formula & system & method & remark & direct multiphonon capture cross-section at 300 K (electron capture at charge +1) [cm²] \\
\hline
4H-SiC & V$_{Si}$-C$_{Si}$ pair, at two h-type Si lattice sites, spin moment 1 μB in the +1 charge state and 0 μB in the 0 charge state & HISS + one-dimensional multiphonon theory with HSE06 coupling & the same atoms are lower as another defect; may be a broken-symmetry spin state; the spin is unsure; the carrier changes its orbital on the way; from an extrapolated curve; other routes probably dominate; such values missed their lab check badly, and real capture can be far faster & 2.5e-17 \\